Calculated properties

- LaZn2GaGe (P4/nmm, no. 129): r2SCAN meta-GGA CIELAB lightness L* 79, a* (CIELAB colour) 0.00, CIELAB b* 0.00, chroma (C*ab) 0.00
- ScMgGa3 (Cmcm, no. 63): r2SCAN meta-GGA CIELAB lightness L* 81, a* (CIELAB colour) 3, CIELAB b* -2, chroma (C*ab) 4
- LaRh2Zn2 (I4/mmm, no. 139): r2SCAN meta-GGA CIELAB lightness L* 80, a* (CIELAB colour) -3, CIELAB b* 6, chroma (C*ab) 6
- V2CSb (P6_3/mmc, no. 194): r2SCAN meta-GGA CIELAB lightness L* 78, a* (CIELAB colour) 1, CIELAB b* 7, chroma (C*ab) 7
- Sr2Ag3Ga5 (P-4m2): r2SCAN meta-GGA CIELAB lightness L* 82, a* (CIELAB colour) 1, CIELAB b* 3, chroma (C*ab) 3
- LaAgSn (P6_3/mmc, no. 194): r2SCAN meta-GGA CIELAB lightness L* 73, a* (CIELAB colour) -1, CIELAB b* 4, chroma (C*ab) 4
- SrAuAl6 (P4/mmm, no. 123): r2SCAN meta-GGA CIELAB lightness L* 79, a* (CIELAB colour) -3, CIELAB b* -4, chroma (C*ab) 5
- NbV4Fe5 (P4/mmm, no. 123): r2SCAN meta-GGA CIELAB lightness L* 75, a* (CIELAB colour) 3, CIELAB b* -3, chroma (C*ab) 4
- HfRh2Sn2 (Pmmn, no. 59): r2SCAN meta-GGA CIELAB lightness L* 72, a* (CIELAB colour) 4, CIELAB b* -1, chroma (C*ab) 4
- BaSrSn6 (R-3m, no. 166): r2SCAN meta-GGA CIELAB lightness L* 85, a* (CIELAB colour) 0.00, CIELAB b* -1, chroma (C*ab) 1
- Zr3Ni6Ga2 (Im-3m, no. 229): r2SCAN meta-GGA CIELAB lightness L* 83, a* (CIELAB colour) 2, CIELAB b* 6, chroma (C*ab) 6
- ScHfCu2Ge2 (P3m1, no. 156): r2SCAN meta-GGA CIELAB lightness L* 78, a* (CIELAB colour) 0.00, CIELAB b* 6, chroma (C*ab) 6
- Sc4MgIr2Zn (R-3m): r2SCAN meta-GGA CIELAB lightness L* 68, a* (CIELAB colour) 4, CIELAB b* 0.00, chroma (C*ab) 4
- Sc3Ru4Ga (P4/mmm): r2SCAN meta-GGA CIELAB lightness L* 68, a* (CIELAB colour) 2, CIELAB b* -6, chroma (C*ab) 6
- B6C (R-3m, no. 166): r2SCAN meta-GGA CIELAB lightness L* 67, a* (CIELAB colour) -7, CIELAB b* 0.00, chroma (C*ab) 7
- Cs4KZn3F12 (Im-3m, no. 229): r2SCAN meta-GGA CIELAB lightness L* 27, a* (CIELAB colour) 2, CIELAB b* -13, chroma (C*ab) 13
- Mg2HfFeRh4 (P4/mmm): r2SCAN meta-GGA CIELAB lightness L* 78, a* (CIELAB colour) 0.00, CIELAB b* -2, chroma (C*ab) 2
- ScTi5Ir6 (Immm): r2SCAN meta-GGA CIELAB lightness L* 80, a* (CIELAB colour) 0.00, CIELAB b* 1, chroma (C*ab) 1
- Sr2Zn2Sn3 (Cmcm): r2SCAN meta-GGA CIELAB lightness L* 81, a* (CIELAB colour) -1, CIELAB b* 2, chroma (C*ab) 2
- Sc4Pd2AgZn (R-3m, no. 166): r2SCAN meta-GGA CIELAB lightness L* 65, a* (CIELAB colour) 12, CIELAB b* 9, chroma (C*ab) 15
- Sr3Rh4Ga4 (I-43m, no. 217): r2SCAN meta-GGA CIELAB lightness L* 76, a* (CIELAB colour) 9, CIELAB b* 8, chroma (C*ab) 12
- Cu7Al3 (C2/m, no. 12): r2SCAN meta-GGA CIELAB lightness L* 78, a* (CIELAB colour) 0.00, CIELAB b* -2, chroma (C*ab) 2
- PrPdHg (P-62m): r2SCAN meta-GGA CIELAB lightness L* 76, a* (CIELAB colour) 1, CIELAB b* 5, chroma (C*ab) 5
- YAl6 (P4/nbm, no. 125): r2SCAN meta-GGA CIELAB lightness L* 85, a* (CIELAB colour) 0.00, CIELAB b* -5, chroma (C*ab) 5